formula; space group; case; method; remark; result
Nb2Se3Te; P3m1; point defect Te_{Se} (q = 0) (site 1 of 3), biaxial ε∥ = +1% on (0001), 24 atoms/cell; PBE+D3(BJ); -; "mean outward shift of the defect site's first shell of neighbours 0.116 Å; largest shift of a host atom 0.126 Å"
AlGa2As3; Pm; -; DFT-HSE06; -; "calculated widest gap near the Fermi level 1.425 eV; calculated gap between filled and empty levels 1.425 eV"
In3YN4; Pm-3m; point defect Se_{N} (next to 4 In and 2 Y), sublattice concentration 1/16; DFT-PBE; -; substitution energy 1.0 eV
SnGeSi10; Cm; -; DFT (LDA); doubtful: it includes the strain energy of another functional's geometry; energy of formation 0.1 eV/atom